DFT results

formula; space group; system; theory; result
trigonal CaMg2Sb2; P-3m1, No. 164; -; r²SCAN+rVV10; "lattice thermal conductivity in its worst direction at 300 K by the Boltzmann equation in r2SCAN 5.51 W/(m K); mean width of the phonons, as a share of their frequency, at 300 K by the Boltzmann equation in r2SCAN 1.3 %; ratio of the best direction's lattice thermal conductivity to the worst's at 300 K by the Boltzmann equation in r2SCAN 1.10; free path beyond which half of the heat is carried at 300 K by the Boltzmann equation in r2SCAN 50.3 nm; mean lattice thermal conductivity with one isotope of each element at 300 K by the Boltzmann equation in r2SCAN 5.96 W/(m K); lattice thermal conductivity in its best direction at 300 K by the Boltzmann equation in r2SCAN 6.08 W/(m K)"
orthorhombic CsRbAu2Cd; Imm2, No. 44; -; DFT (PBE); net moment 0.00 μB/atom
monoclinic CsCu3TiTe4; P21/m, No. 11; temperature: 300; Boltzmann equation in PET-MAD, on a structure that the potential relaxed and DFT didn't; "mean lattice thermal conductivity at 300 K by the Boltzmann equation in a learned potential 0.48 W/(m K); lattice thermal conductivity in its best direction at 300 K by the Boltzmann equation in a learned potential 0.71 W/(m K); lattice thermal conductivity in its worst direction at 300 K by the Boltzmann equation in a learned potential 0.24 W/(m K); ratio of the best direction's lattice thermal conductivity to the worst's at 300 K by the Boltzmann equation in a learned potential 2.91; mean lattice thermal conductivity with one isotope of each element at 300 K by the Boltzmann equation in a learned potential 0.49 W/(m K); mean width of the phonons, as a share of their frequency, at 300 K by the Boltzmann equation in a learned potential 5.3 %"
tetragonal Li2SiN2; I-42d, No. 122; -; DFT (r2SCAN); volume 9.0 Å³/atom